Calculations on the ligand exchange reaction [Ga(H2O)6]³⁺ + C6H4N3⁻ → [Ga(C6H5N3)(OH)(H2O)4]²⁺ + H2O in water (ligand, in any protonation state: benzotriazole) with r²SCAN-D4/SMD//B3LYP-D4 with no outer waters (remark: the same calculation in ωB97M-V/SMD missed its lab check; the method's mean absolute error on like measurements is 8.8 log units) yield a log10 of the association constant at 25 °C of 16.3. Calculations on the complexation reaction [Cd(H2O)7]²⁺ + F⁻ → [CdF(H2O)5]⁺ + 2 H2O in water with LC-ωPBE-D3(BJ)/SMD//B3LYP-D4 with no outer waters (remark: the same calculation in ωB97M-V/SMD missed its lab check; the method's mean absolute error on like measurements is 8.8 log units) yield a log10 of the association constant at 25 °C of 13.4. Calculations on [Cu(C2H3O2)(H2O)](aq) + C2H3O2⁻(aq) ⇌ [Cu(C2H3O2)2]⁻(aq) + H2O (ligand, in any protonation state: acetate) with PBE0-D3(BJ)/SMD//B3LYP-D4 with 12 explicit outer waters (remark: the same calculation in ωB97M-V/SMD missed its lab check; the method's mean absolute error on like measurements is 2.2 log units) yield a log10 of the association constant at 25 °C of 1.2. With ωB97M-V/SMD//B3LYP-D4 with no outer waters, we obtain for the aqueous equilibrium [Cu(H2O)6]²⁺ + C2H4NO2⁻ ⇌ [Cu(C2H4NO2)(H2O)3]⁺ + 3 H2O (ligand, in any protonation state: acetohydroxamate) (remark: this method missed its lab check; the method's mean absolute error on like measurements is 8.1 log units) a log10 of the association constant at 25 °C of 22.2 and a standard reaction Gibbs energy at 25 °C of -126.5 kJ/mol. Calculations on the displacement of 2 H2O from aqueous [In(H2O)6]³⁺ by one C3H5NO2S²⁻ ion to form [In(C3H5NO2S)(H2O)4]⁺ (ligand, in any protonation state: L-cysteinate) with ωB97M-V/SMD//B3LYP-D4 with 12 explicit outer waters plus a DLPNO-CCSD(T) correction found without them (remark: the same calculation in ωB97M-V/SMD missed its lab check; the method's mean absolute error on like measurements is 2.3 log units) yield a log10 of the association constant at 25 °C of 20.6. With r²SCAN-D4/SMD//B3LYP-D4 with no outer waters, we obtain for the formation of [Cu(H3SiO4)2(H2O)4] from [Cu(H3SiO4)(H2O)5]⁺ and H3SiO4⁻ in aqueous solution with loss of H2O (ligand, in any protonation state: silicate) (remark: the same calculation in ωB97M-V/SMD missed its lab check; the method's mean absolute error on like measurements is 8.8 log units) a log10 of the association constant at 25 °C of 9.4. With PBE0-D3(BJ)/SMD//B3LYP-D4 with 12 explicit outer waters, we obtain for the ligand exchange reaction [Co(H2O)6]³⁺ + CH2N5⁻ → [Co(CH2N5)(H2O)5]²⁺ + H2O in water (ligand, in any protonation state: 5-aminotetrazolate) (remark: the same calculation in ωB97M-V/SMD missed its lab check; the method's mean absolute error on like measurements is 2.2 log units; a ligand is largely a radical, so the oxidation state is only formal) a log10 of the association constant at 25 °C of 14.3. Calculations on the aqueous equilibrium [Ru(H2O)6]³⁺ + C3H10N2 ⇌ [Ru(C3H10N2)(H2O)4]³⁺ + 2 H2O (ligand, in any protonation state: 1,3-diaminopropane) with LC-ωPBE-D3(BJ)/SMD//B3LYP-D4 with no outer waters (remark: the same calculation in ωB97M-V/SMD missed its lab check; the method's mean absolute error on like measurements is 8.8 log units) yield a log10 of the association constant at 25 °C of 31.1. Calculations on the aqueous equilibrium [Ag(H2O)5]⁺ + C2H2N3⁻ ⇌ [Ag(C2H2N3)(H2O)] + 4 H2O (ligand, in any protonation state: 1,2,4-triazole) with LC-ωPBE-D3(BJ)/SMD//B3LYP-D4 with no outer waters (remark: the same calculation in ωB97M-V/SMD missed its lab check; the method's mean absolute error on like measurements is 8.8 log units; a structure keeps a stray imaginary mode) yield a log10 of the association constant at 25 °C of 13.8. With LC-ωPBE-D3(BJ)/SMD//B3LYP-D4 with no outer waters, we obtain for the aqueous equilibrium [Zn(H2O)6]²⁺ + C5H8NO2⁻ ⇌ [Zn(C5H8NO2)(H2O)4]⁺ + 2 H2O (ligand, in any protonation state: L-prolinate) (remark: the same calculation in ωB97M-V/SMD missed its lab check; the method's mean absolute error on like measurements is 8.8 log units) a log10 of the association constant at 25 °C of 14.1. With r²SCAN-D4/SMD//B3LYP-D4 with no outer waters, we obtain for the anation of aqueous [CdCl2(H2O)4] by Cl⁻ to give [CdCl3(H2O)3]⁻ and H2O (remark: the same calculation in ωB97M-V/SMD missed its lab check; the method's mean absolute error on like measurements is 8.8 log units) a log10 of the association constant at 25 °C of 6.5. Calculations on the aqueous equilibrium [Ni(H2O)6]²⁺ + C10H8N2 ⇌ [Ni(C10H8N2)(H2O)4]²⁺ + 2 H2O (ligand, in any protonation state: 2,2′-bipyridine) with ωB97M-V/C-PCM//B3LYP-D4 with no outer waters (remark: the same calculation in ωB97M-V/SMD missed its lab check) yield a log10 of the association constant at 25 °C of 15.1.